First-principles data

1. BaSnS3 (No. 167): r2SCAN+D3(BJ)-ATM hole effective mass m_h* harmonically averaged over directions 0.769 mₑ
2. K4TlF5 (No. 79): DFT-r2SCAN (remark: doubtful) hole effective mass m_h* harmonically averaged over directions 1.214 mₑ